Calculated properties

LaNi2Si2Ta (P63/mmc) | DFT (r2SCAN) | average energy of a set of vacancies: 2.04 eV
Mg2RhCu3 (P63/mmc) | DFT (r2SCAN) | average energy of a set of vacancies: 1.19 eV
GeHfZr (P4/mbm) | DFT (r2SCAN) | average energy of a set of vacancies: 3.22 eV
CoFeHf (Imma) | DFT (r2SCAN) | average energy of a set of vacancies: 2.37 eV
Ta3W2Ni4 (P4/mmm) | DFT (r2SCAN) | average energy of a set of vacancies: 2.89 eV
AlLaSi (I41md) | DFT (r2SCAN) | average energy of a set of vacancies: 1.73 eV
BaLa3Zn4 (Im-3m) | DFT (r2SCAN) | average energy of a set of vacancies: 1.03 eV
Hf3Nb2Si3 (P63/mcm) | DFT (r2SCAN) | average energy of a set of vacancies: 2.66 eV
ZrCuGe (Pnma) | DFT (r2SCAN) | average energy of a set of vacancies: 1.77 eV
Ge5La3 (P-62c) | DFT (r2SCAN) | average energy of a set of vacancies: 1.33 eV
SbScZnZr5 (C2) | r2SCAN+rVV10 | average energy of a set of vacancies: 1.90 eV
Sn4Zr5 (P63/mcm) | DFT (r2SCAN) | average energy of a set of vacancies: 1.08 eV
Ir3Mn (P63/mmc) | DFT (r2SCAN) | average energy of a set of vacancies: 1.83 eV
HfPd (Pnma) | DFT (r2SCAN) | average energy of a set of vacancies: 1.99 eV
AlCaLaSi (Amm2) | DFT (r2SCAN) | average energy of a set of vacancies: 1.91 eV
MnFeCo2 (P4/mmm) | DFT (r2SCAN) | average energy of a set of vacancies: 2.31 eV
Be4Cu6ThY (P6/mmm) | DFT (r2SCAN) | average energy of a set of vacancies: 1.15 eV
Sc2ZrGe3 (Pnma) | DFT (r2SCAN) | average energy of a set of vacancies: 1.72 eV
Sc3Cu4Au (P4/mmm) | DFT (r2SCAN) | average energy of a set of vacancies: 1.23 eV
SrCa2Cu2ZnSi3 (Cmcm) | DFT (LDA) | average energy of a set of vacancies: 1.98 eV
B2 AlSc (Pm-3m) | DFT (r2SCAN) | average energy of a set of vacancies: 0.92 eV
BaPtSb (P-6m2) | r2SCAN+rVV10 | average energy of a set of vacancies: 1.77 eV
Mg2OsSi (P63/mmc) | DFT (r2SCAN) | average energy of a set of vacancies: 1.68 eV
Hf2NbSi2 (P4/mbm) | DFT (r2SCAN) | average energy of a set of vacancies: 3.21 eV